Computed values

Task: estimate the r²SCAN result for ordered CdS₀.₅Se₀.₅ (space group Cm, monoclinic).
Answer: mean electron mass 0.12 m_e